DFT results

Within DFT (r2SCAN), ScNiCu2 in R-3m is found to have a magnetic moment per atom of 0.00 μ_B/atom. orthorhombic PdNb2Ta in Cmmm, orthorhombic was studied in DFT (r2SCAN), where its B_0 equals 194 GPa.